First-principles data

At the r2SCAN+D3(BJ)-ATM level, Ir substituting for Ga in Ga2Te5 in I4/m (1 in 8) (remark: doubtful: it includes the strain energy of another functional's geometry) shows an energy of substitution of 2.04 eV.

According to rVV10, cobalt(II) fluorosulfate in P-3 has a maximum atom-resolved spin moment of 2.612 μB.

According to PBEsol, the point defect Bi_Ge in BeCdGeO₄ in I-4 (substituted fraction x = 1/5) has a total magnetic moment per cell of 0.925 μB and a maximum atom-resolved spin moment of 0.148 μB.

According to vdW-DF3-opt1, the Hf-Zr-Fe-Sn compound Hf₂Zr₄FeSn₂ in Amm2 has an electronic density of states near the Fermi level (within about 0.4 eV) of 0.992 states/eV per atom.

At the r2SCAN level, Li₂MgZrSe₂S₂ in P2/m shows an atomic volume of 19.4 Å^3/atom.

At the rev-vdW-DF2 level, the point defect Si_Rh in elemental rhodium in Fm-3m (substituted fraction x = 1/27) shows an electronic density of states near the Fermi level (within about 0.4 eV) of 1.322 states/eV per atom.

According to OFR2, the point defect Au_In in Nb-In compound Nb₃In in Pm-3n (with 25% gold) has an electronic density of states near the Fermi level (within about 0.4 eV) of 1.231 states/eV per atom.

According to PBEsol, a (010) film of V-Fe-Pt compound V₂FePt₃ (approximately 11 Å in thickness, {110}-oriented in the parent tetragonal frame, cobalt in place of the outermost platinum) (remark: doubtful) has an electronic density of states near the Fermi level (within about 0.2 eV) of 1.079 states/eV per atom, a spin polarization ratio near the Fermi energy of -21.31 % and a maximum atom-resolved spin moment of 1.944 μB.

At the PBEsol level, the (001) surface of Ir2Rh in Immm (12.1 Å film) shows a surface energy σ of 3.58 J m⁻².

At the vdW-DF level, Cu₂VSe₂S₂ in Cmm2 shows an electronic density of states near the Fermi level (within about 0.4 eV) of 0.635 states/eV per atom.

At the PBEsol level, a (100)-oriented surface of La-Ir-Al compound LaIr₂Al₂ in P4/nmm (film thickness 6.4 Å) shows a surface energy σ of 1.69 J m⁻².

At the r2SCAN level, the neutral point defect Va_Mn in potassium manganese trichloride in I4/mcm (30-atom cell, chemical potentials of the pure elements) (remark: doubtful: it includes the strain energy of another functional's geometry) shows an E_f of 3.72 eV.

At the r2SCAN+D3(BJ) level, the neutral point defect Pt_S (site 6 of 6) in HfNbPtS₆ (hafnium niobium platinum sulfide) in P3m1 (periodic cell with 36 atoms) shows an electronic density of states near the Fermi level (within about 0.4 eV) of 0.285 states/eV per atom.

At the HSE06 level, the point defect Hg_Zn (site 1 of 2) in Mg₃CdZn₂O₆ (magnesium cadmium zinc oxide) in Pmm2 (substituted fraction x = 1/8) shows an energy of substitution of 2.97 eV.

According to PET-OMat-S (machine-learned potential), the neutral point defect Va_Ge (site 1 of 3) in Fe₁₁Ge₅ (iron germanide) in Pm-3m (supercell of 32 atoms, under germanium-rich conditions) has an E_f of 0.82 eV.

At the PBEsol level, a neutral H interstitial in MnBi2Se4 in I41/amd (28-atom cell) shows a total magnetic moment per cell of 1 μB and a maximum atom-resolved spin moment of 4.068 μB.